Calculated properties

We ran HSE06 on Li2Cr3TiO8 in C2/m and found that its maximum local magnetic moment is 2.45 μB, its spontaneous magnetization is 0.00 T and its magnetic energy difference ΔE = E_other − EFM (lowest-energy other order) is -1 meV per magnetic atom. We ran r2SCAN+rVV10 on a neutral Ga vacancy in GaSe2 in P-1 and found that its vacancy-induced change in total magnetic moment is 1 μB. We ran r2SCAN, with faces that a learned potential relaxed and DFT didn't on DyCr6Ge6 in Amm2 and found that its E_f (5 nm NP, from slabs relaxed by MLIP, not DFT) is 0.036 eV/atom. When Hg7Cd8ReTe8S8 in P1 is calculated with r2SCAN+rVV10, the total magnetic moment per atom is 0.00 Bohr magnetons per atom. When Zn2SiO4 in R-3 is calculated with HSE06, the enthalpy of formation is -2.18 eV/atom. Experimentally, it has a formation enthalpy of -1643.1 kJ/mol, or -2.4328 eV/atom (298 K). When W64O in I-4m2 (without spin polarization) is calculated with r2SCAN, the calculated density is 19.04 g/cc, the cohesion energy is 7.88 eV/atom and the electronic DOS g(EF) is 0.359 per eV per atom. When the (010) surface of Mg2CdTe3 in Cc is calculated with the study of adsorption in HSE06 (starting from r2SCAN+rVV10's structures), the HSE06 adsorption energy of CO is -0.37 eV. We ran a fit to the RPA's screening (on r2SCAN's bands) on Sr3La4O9 in Cc and found that its range-separation parameter is 1.38 Å⁻¹. When the (112) surface of TlBa8Ag7Te8F8 in I-4m2 is calculated with r2SCAN+rVV10, the γ_surf is 0.59 J/m². We ran r2SCAN on the O interstitial in Co7Ga3 in C2/m (remark: with a doubt in its output) and found that its binding energy Eb of one inserted O atom is -0.15 eV. We ran r2SCAN on the (112) surface of NbGa3 in I4/mmm and found that its γ_surf is 1.36 J/m². We ran r2SCAN+rVV10 on Sn3WO6 in C2/c and found that its total magnetic moment per atom is 0.00 Bohr magnetons per atom.